Calculated properties

1. gamma-GeTe (space group Pnma): r²SCAN+rVV10 C$_{11}$ 82.7 GPa, C$_{12}$ -6.2 GPa, C$_{13}$ -20.0 GPa, C$_{22}$ 106 GPa, C$_{23}$ 39.6 GPa, C$_{33}$ 65.4 GPa
2. CrPt$_{12}$Sn$_3$ (space group No. 123): DFT-r2SCAN mean atoms-in-molecules (AIM) basin volume for Cr 9.7 Å^3, mean atoms-in-molecules (AIM) basin volume for Pt 17.1 Å^3, mean atoms-in-molecules (AIM) basin volume for Sn 13.4 Å^3
3. Li$_4$TcO$_4$ (space group No. 2): DFT-r2SCAN hole eff. mass (17° from [1−11]) 32 m0
4. BaSrMgSbAs (space group No. 36): r²SCAN+rVV10 calculated direct-gap volume deformation potential a$_V$ -2.44 eV, hydrostatic bulk modulus 36.9 GPa
5. TiTaPd$_4$ (space group No. 123): DFT-r2SCAN shear modulus of elasticity 64.1 GPa, E 174 GPa, transverse contraction ratio 0.36, density 11.7 g/cc, hydrostatic bulk modulus 201 GPa, universal anisotropy index A^U 2.3
6. galena (PbS) (space group Fm-3m): DFT-HSE06 calculated direct band gap 0.80 eV, calculated band gap including spin-orbit coupling 0.30 eV, calculated smallest same-k valence-to-conduction gap with SOC 0.30 eV; vs measured: smallest direct gap 0.41 eV (rocksalt, 300 K), band gap 0.41 eV (cubic, 298 K)
7. Sr$_2$CuReN$_4$ (space group No. 11): DFT-HSE06 calculated electronic band gap 1.79 eV
8. SrCuAs2O7 (space group P21/c): r²SCAN shifted to the HSE06 gap static refractive index n(0) 1.73, high-frequency dielectric constant 2.98, index of refraction at 589 nm 1.75, optical birefringence (λ → ∞) 0.031, refractive-index anisotropy at 589 nm 0.037, Abbe number (ν$_d$) 50